Compound  Symmetry  System  Functional  Remark  Result
Ag5In4(001)  P-1, triclinic  slab thickness = 8.8 Å  LDA  -  work function 4.41 eV
SrPdPt2O6  Cmmm  neutral Cu interstitial, 30-atom cell  HSE06  -  computed widest gap near the Fermi level 0.704 eV; computed gap between filled and empty levels 0.000 eV
W2Mo8Cr  C2/m  (100) surface, 15.3 Å film  PBEsol  -  density of states within about 0.2 eV of the Fermi level 0.784 states/eV per atom
La2RhAs2  P63/mmc  -  PBEsol  -  bulk modulus 95 GPa
Ti2V4W3(10-10)  P-3m1, trigonal  slab thickness = 11.3 Å  MACE-MPA-0 (machine-learned potential)  -  surface energy 2.72 J/m2
Ga2Sn2Bi(101)  I4/mmm, tetragonal  slab thickness = 11.2 Å  PBEsol  -  work function 4.22 eV
MgZr2(10-11)  C2/m, monoclinic  slab thickness = 13.7 Å  MGGAC  -  density of states within about 0.2 eV of the Fermi level 0.778 states/eV per atom
Ge3As2P  C2/m, monoclinic  neutral O_i defect, 36-atom cell, μi = μi(pure element)  MACE-MPA-0 (machine-learned potential)  doubtful: it includes the strain energy of another functional's geometry  formation energy -1.41 eV
GaAl4N5  Immm, orthorhombic  -  LDA  doubtful: it includes the strain energy of another functional's geometry  formation energy -1.32 eV/atom
HfMoGe  Pnma  (001) surface, 8.3 Å film  PET-OMat-S (machine-learned potential)  -  surface energy 2.08 J/m2
Sc8C4N  R-3m  Si substituting for C (site 2 of 2), 25% Si  HSE06  doubtful: the average over energy may be far from the value at the Fermi level itself, and can even change the other way  density of states within about 0.4 eV of the Fermi level 0.396 states/eV per atom
BiSb2Te3  P-3m1, trigonal  I_Te defect (next to 3 Sb), on 1 of 18 sublattice sites  vdW-DF3-opt1  doubtful  substitution energy 0.05 eV
Ni8Au3  C2/m  -  EAM (force field)  -  bulk modulus 142 GPa
NaLaOsH6  F-43m, cubic  Ba_Na defect, on 1 of 8 sublattice sites  HSE06  doubtful  net spin moment of the cell 0.250 μB; largest spin moment on one atom 0.015 μB
YSc2Sb3  I4/mmm  (100) surface, 4.2 Å film  r2SCAN+SOC  -  electron affinity 3.90 eV
N2H3I3  P21/m, monoclinic  neutral V_I defect (site 2 of 3), 32-atom cell, μi = μi(pure element)  r2SCAN+rVV10  -  formation energy 1.16 eV